Formula  Case  Theory  Remark  Effective coordination number of La  Mean bond length of La [Å]  Effective coordination number of Hf  Mean bond length of Hf [Å]  Effective coordination number of Si  Mean bond length of Si [Å]
monoclinic (P21/c) HfO2 with La on 12.5% of the cation sites, Si on 6.25% of the cation sites and compensating vacancies on 3.12% of the O sites  stress-free, one quasi-random Hf26La4Si2O62 cell  r2SCAN+rVV10  a more distorted form of the stress-free monoclinic phase is lower  6.4  2.385  6.3  2.114  4.7  1.736